r2SCAN meta-GGA gives Ru2Si3 (space group Pbcn) an orientationally averaged clamped-ion permittivity of 18.67.